Calculated properties

[DFT (r2SCAN)] Pd (space group Fm-3m): Drude plasma energy (mean over directions) = 7.109 eV, resistivity times mean free path, ρλ (mean over directions) = 4.574 10⁻¹⁶ Ω m²; vs experiment: plasma energy 5.5 eV